DFT results

| Compound | Symmetry | Theory | Result |
|---|---|---|---|
| tetragonal Sn₃ZnSr | I4mm | DFT (r2SCAN) | Sr 4d partial density of states at the Fermi level per eV per Sr atom 0.22; Zn 3d partial density of states at the Fermi level per eV per Zn atom 0.012; Sn 5s partial density of states at the Fermi level per eV per Sn atom 0.058; Sn 5p partial density of states at the Fermi level per eV per Sn atom 0.38 |
| monoclinic PtCo₃Te₈ | C2/m | r²SCAN+rVV10 | Co 3d partial density of states at the Fermi level per eV per Co atom 0.37; Pt 5d partial density of states at the Fermi level per eV per Pt atom 0.099; Te 5s partial density of states at the Fermi level per eV per Te atom 0.009; Te 5p partial density of states at the Fermi level per eV per Te atom 0.41 |
| rhombohedral Zn₈Au₆Mg | R3̄ | DFT (r2SCAN) | Au 5d partial density of states at the Fermi level per eV per Au atom 0.049; Zn 3d partial density of states at the Fermi level per eV per Zn atom 0.007 |
| MoMnRhSi | F-43m | DFT (r2SCAN) | Mo 4d partial density of states at the Fermi level per eV per Mo atom 0.61; Mn 3d partial density of states at the Fermi level per eV per Mn atom 0.15; Rh 4d partial density of states at the Fermi level per eV per Rh atom 0.32; Si 3p partial density of states at the Fermi level per eV per Si atom 0.098 |